## reaction Ru(PhEt)(chd)(g) + 1/9 (CH3)3CNH2(g) → Ru(s) + 43/9 CH3CCH(g) + 1/9 HCN(g), PhEt: ethylbenzene, chd: 1,3-cyclohexadiene
optB88-vdW//rev-vdW-DF2 results
remark: this method missed its lab check, putting depositions too far uphill
ΔEel for the reaction: 8.04 eV
reaction Gibbs energy at 200 °C with all gaseous species at partial pressures of 1 bar: 4.01 eV
reaction Gibbs energy at 300 °C with all gaseous species at partial pressures of 1 bar: 3.27 eV
reaction Gibbs energy at 400 °C with all gaseous species at partial pressures of 1 bar: 2.52 eV